We ran r²SCAN+U on Zr2Fe2Li4O9 (space group P-1, No. 2) and found that its theoretical density is 4.28 g/cc and its signed distance to the hull of all other phases (positive above) is 49 meV/atom.